formula & symmetry & system & functional & remark & result \\
\hline
orthorhombic Fe1 Ni1 Pd1 & Imm2 & - & PET-OMat-S (machine-learned potential) & - & G$_{VRH}$ 92.50 GPa; polycrystalline Young's modulus (Hill) 229.6 GPa; E − E(Amm2) -8.58 meV/atom; Poisson's ratio (Voigt–Reuss–Hill average) 0.241; longitudinal wave velocity of the polycrystalline aggregate 5.197 km s⁻¹; shear sound speed (polycrystalline) 3.035 km s⁻¹ \\
TiSnO4 & I-4m2 & - & PBEsol & - & G$_{VRH}$ 46.93 GPa; polycrystalline Young's modulus (Hill) 129.5 GPa; single-crystal elastic constant C11 313.3 GPa; single-crystal elastic constant C12 108.0 GPa; single-crystal elastic constant C13 140.2 GPa \\
trigonal Hf2 S4 Se2 Ti1 & P3m1 & - & PET-MAD-S 1.6+D3(BJ) (machine-learned potential) & - & G$_{VRH}$ 25.81 GPa; polycrystalline Young's modulus (Hill) 63.09 GPa; single-crystal elastic constant C11 130.1 GPa; single-crystal elastic constant C12 24.78 GPa; single-crystal elastic constant C13 9.61 GPa; single-crystal elastic constant C33 43.34 GPa \\
tetragonal Hf2 Pt1 V1 & P4/mmm & - & r²SCAN & doubtful: differences from other cells or methods may come from unequal k-meshes, smearings or other settings & G$_{VRH}$ 57.74 GPa; polycrystalline Young's modulus (Hill) 155.3 GPa; single-crystal elastic constant C11 216.5 GPa; single-crystal elastic constant C12 163.2 GPa; single-crystal elastic constant C13 124.5 GPa; single-crystal elastic constant C33 242.5 GPa \\
tetragonal Hg2 S1 Te1 & I-42d & - & PET-MAD-S 1.6+D3(BJ) (machine-learned potential) & - & G$_{VRH}$ 11.94 GPa; polycrystalline Young's modulus (Hill) 33.13 GPa; single-crystal elastic constant C11 57.20 GPa; single-crystal elastic constant C12 44.30 GPa; single-crystal elastic constant C13 45.39 GPa; single-crystal elastic constant C33 57.52 GPa \\
orthorhombic Ge1 N1 & Pnnm & - & WC & - & G$_{VRH}$ 51.46 GPa; polycrystalline Young's modulus (Hill) 123.7 GPa; Poisson's ratio (Voigt–Reuss–Hill average) 0.202; longitudinal wave velocity of the polycrystalline aggregate 5.282 km s⁻¹; shear sound speed (polycrystalline) 3.229 km s⁻¹ \\
trigonal N1 Pb1 Sc1 Ti1 & P-3m1 & - & PET-MAD-S 1.6 (machine-learned potential) & - & G$_{VRH}$ 69.40 GPa; polycrystalline Young's modulus (Hill) 172.8 GPa; single-crystal elastic constant C11 218.1 GPa; single-crystal elastic constant C12 82.95 GPa; single-crystal elastic constant C13 51.62 GPa; single-crystal elastic constant C33 211.1 GPa \\
monoclinic Al5 In1 P5 Sb1 & Cm & - & MACE-MPA-0 (machine-learned potential) & - & G$_{VRH}$ 38.37 GPa; polycrystalline Young's modulus (Hill) 99.91 GPa; Poisson's ratio (Voigt–Reuss–Hill average) 0.302; empirically predicted hardness H$_{V}$ 5.793 GPa; longitudinal wave velocity of the polycrystalline aggregate 6.524 km s⁻¹; shear sound speed (polycrystalline) 3.474 km s⁻¹ \\
rhombohedral In1 O6 Sc3 & R3 & - & SevenNet-l3i5 (machine-learned potential) & - & G$_{VRH}$ 70.03 GPa; polycrystalline Young's modulus (Hill) 184.3 GPa; single-crystal elastic constant C11 280.7 GPa; single-crystal elastic constant C12 142.8 GPa; single-crystal elastic constant C13 112.0 GPa; single-crystal elastic constant C33 225.2 GPa \\
trigonal Al3 As2 In3 Sb4 & P3m1 & cell parameters taken from Ga$_{3}$Al$_{3}$As$_{2}$Sb$_{4}$ & r²SCAN & - & G$_{VRH}$ 27.35 GPa; polycrystalline Young's modulus (Hill) 73.88 GPa; single-crystal elastic constant C11 121.8 GPa; single-crystal elastic constant C12 67.66 GPa; single-crystal elastic constant C13 52.97 GPa \\
tetragonal Ga1 In1 Ti10 Zn8 & I4/mmm & - & PET-MAD-S 1.6 (machine-learned potential) & - & G$_{VRH}$ 46.51 GPa; polycrystalline Young's modulus (Hill) 121.4 GPa; single-crystal elastic constant C11 156.9 GPa; single-crystal elastic constant C12 49.50 GPa; single-crystal elastic constant C13 97.00 GPa; single-crystal elastic constant C33 145.3 GPa \\
WV3P4 & Pm & - & PET-OMat-S (machine-learned potential) & - & G$_{VRH}$ 115.2 GPa; polycrystalline Young's modulus (Hill) 284.8 GPa; Poisson's ratio (Voigt–Reuss–Hill average) 0.236; longitudinal wave velocity of the polycrystalline aggregate 6.924 km s⁻¹; shear sound speed (polycrystalline) 4.070 km s⁻¹; θ$_{D}$^el 560.7 K \\
rhombohedral Al12 Co1 Cu1 & R-3 & - & MACE-MPA-0 (machine-learned potential) & - & G$_{VRH}$ 24.66 GPa; polycrystalline Young's modulus (Hill) 68.03 GPa; single-crystal elastic constant C11 126.1 GPa; single-crystal elastic constant C12 79.72 GPa; single-crystal elastic constant C13 78.85 GPa; single-crystal elastic constant C33 118.9 GPa \\
cubic Cd1 F6 Na2 Zn1 & Fm-3m & - & optB88-vdW & doubtful: the differences between the cells may be largely numerical noise or rounding & G$_{VRH}$ 16.01 GPa; polycrystalline Young's modulus (Hill) 44.68 GPa; single-crystal elastic constant C11 129.7 GPa; single-crystal elastic constant C12 41.65 GPa; single-crystal elastic constant C44 6.83 GPa \\
ZnAu & P4/mmm & on the lattice of TaAu & PET-OMat-S (machine-learned potential) & - & G$_{VRH}$ 6.78 GPa; polycrystalline Young's modulus (Hill) 19.74 GPa; single-crystal elastic constant C11 95.10 GPa; single-crystal elastic constant C12 60.81 GPa; single-crystal elastic constant C13 64.24 GPa; single-crystal elastic constant C33 83.26 GPa \\
tetragonal Ge1 Rh4 Sc2 Sn1 & P4/nmm & - & HSE06 & - & G$_{VRH}$ 84.89 GPa; polycrystalline Young's modulus (Hill) 220.3 GPa; single-crystal elastic constant C11 273.3 GPa; single-crystal elastic constant C12 130.7 GPa; single-crystal elastic constant C13 143.3 GPa; single-crystal elastic constant C33 253.9 GPa \\